Task: estimate the PBE+D3(BJ) result for ordered Hf0.5Zr0.5S2 (P-3m1) (-1.6% uniaxial deformation along [1-100]).
Answer: volume 21.4 Å³ per atom

As measured, unstrained In0.5Ga0.5Sb (alloy, F-43m) has a band gap of 0.43 eV.
Q: What does DFT (PBEsol) give for ordered In0.5Ga0.5Sb (P3m1) (strained +4.5% in shear between [11-20] and [1-100])?
A: The calculated band gap is 0.00 eV.

Task: estimate the PBEsol+SOC result for VLi3Te3S (R3m).
Answer: calculated smallest direct gap 1.135 eV

Task: estimate the Stillinger-Weber (force field) result for Hg8Se2Te3S3 (Pm) (remark: without LO-TO splitting).
Answer: top optical phonon 333 cm⁻¹